DFT results

PBEsol predicts that a (211)-oriented NaCl-type germanium monoarsenide surface has a vacuum work function of 4.59 eV.
r2SCAN predicts that a (112)-oriented Ni$_4$SiB surface [No. 125] (NSP calculation) has a vacuum work function of 4.94 eV.
r2SCAN predicts that a (10$\bar{1}$2)-oriented YTaB$_4$ surface [No. 191] has a vacuum work function of 3.70 eV.
r2SCAN gives a (10$\bar{1}$1)-oriented HfBeSi surface [No. 194] a vacuum work function of 3.82 eV.